Calculations on trigonal Ba2CaTe3 [P-3m1, No. 164] with HSE06 yield an enthalpy of formation of -1.96 eV atom⁻¹.
Calculations on SnPtS4 [P-4m2] with HSE06 yield an enthalpy of formation of -0.44 eV atom⁻¹.
Calculations on monoclinic Fe2PdPtTe8 [C2/m, No. 12] with PBEsol yield an enthalpy of formation of -0.26 eV atom⁻¹.
Calculations on tetragonal Ce2CoNiN [P4/mmm, No. 123] with WC yield an enthalpy of formation of -0.58 eV atom⁻¹.
Calculations on tetragonal V2Fe2PtNi3 [I4mm, No. 107] with PET-OMat-S (machine-learned potential) yield an enthalpy of formation of -0.19 eV atom⁻¹.
With rVV10, we obtain for Sc2Ge3S3Te3 [R3m] an enthalpy of formation of -0.76 eV atom⁻¹.
With HSE06, we obtain for Ru2In3Pb [Pmna] (remark: doubtful: it includes the strain energy of another functional's geometry) an enthalpy of formation of -0.03 eV atom⁻¹.
Calculations on tetragonal ScPTe [P4/nmm, No. 129] with r2SCAN yield an enthalpy of formation of -1.10 eV atom⁻¹.
Calculations on Hf2FeSi [I-4m2] with PBEsol yield an enthalpy of formation of -0.61 eV atom⁻¹.
Calculations on monoclinic ordered Mg0.4Cd0.4Zn0.2O [Cm, No. 8] with MACE-MPA-0 (machine-learned potential) yield an enthalpy of formation of -1.86 eV atom⁻¹.
With HSE06, we obtain for orthorhombic SrCuS2 [Cmcm, No. 63] (remark: doubtful: it includes the strain energy of another functional's geometry) an enthalpy of formation of -1.20 eV atom⁻¹.
With RPA@PBEsol, we obtain for tetragonal VNi2Ge [I4/mmm, No. 139] (remark: doubtful: it includes the strain energy of another functional's geometry) an enthalpy of formation of -0.25 eV atom⁻¹.